DFT results

Ga4 Ge1 S8 [C2/m, No. 12], (110) face, 7.0 Å film; HSEsol (remark: doubtful: the cells may differ in a second way, such as a distortion that only some of them made, so their differences needn't come from the stated change); ionization energy: 7.19 eV
Al2 C1 S1 [R3m, No. 160], (112̄0) face, 5.2 Å film; HSE06 (remark: doubtful: the step to a band edge, which was taken from another method's bands, may not hold here); ionization energy: 4.85 eV
Ba1 Cl1 P1 Sn1 [R3m, No. 160], two-dimensional crystal, 1 layer; rev-vdW-DF2 (remark: doubtful); ionization energy: 5.04 eV
ordered W₀.₅Mo₀.₅Se₂ [C2/m, No. 12], two-dimensional crystal, 1 layer; LDA; ionization energy: 5.67 eV
Hg2 Mg1 S3 [P3m1, No. 156], (112̄0) face, 4.1 Å film; LAK; ionization energy: 6.20 eV
ordered Sn₀.₂₅Si₀.₂₅Ge₀.₅ [P6₃mc, No. 186], (101̄0) face, 3.6 Å film, hydrogen-capped; PBEsol; ionization energy: 4.80 eV
CuPt-type In₀.₅Ga₀.₅As, (112̄0) face, 8.4 Å film; TPSS; ionization energy: 4.96 eV
wurtzite mercury telluride, (101̄0) face, 4.0 Å film; r2SCAN; ionization energy: 5.22 eV; vs measured: HgTe (F-43m): ionisation energy = 5.5 eV (photoelectric threshold)
Pb1 Se2 Sn1 [P4/nmm, No. 129], (100) face, 4.3 Å film; PBE; ionization energy: 4.73 eV
Cl3 Li2 N3 Na1 Sc3 [Cm, No. 8], (010) face, 10.0 Å film; r2SCAN; ionization energy: 4.74 eV
monoclinic AlNbO4 [C2/m], (100) surface, 11.7 Å film; HSE06; ionization energy: 8.76 eV
Ge2 Si1 [Pmn2₁, No. 31], (100) face, 6.0 Å film, hydrogen-capped; PBE; ionization energy: 4.72 eV